Simulation summary

Formula & Space group & Theory & Density of states within about 0.2 eV of the Fermi energy [states/eV per atom] \\
\hline
C3GeSn4 & P3m1 & PW91 & 0.240 \\